Calculated properties

low-density amorphous structure of InGaZnO4 at 4.75 grams per cubic centimetre, Ga atom (neighbours O at 1.82, 1.83, 1.85 and 1.88 Å; nearest metal Ga at 2.85 Å; 4.77 Å from the defect) at an O vacancy holding one H (charge 0; as H on metal; the missing O was bonded to 2 In and 1 Ga; nearest metals Ga at 1.7 Å, In at 2.7 Å, Zn at 3.3 Å, Ga at 3.3 Å and In at 3.4 Å); HSE06 on r2SCAN geometries (remark: a learned potential made the glass); s-orbital spin population in the atom's PAW sphere: 0.002 electrons; p component of the local spin magnetization in the PAW sphere: 0.003 electrons; on-site d spin population (PAW sphere): 0.001 electrons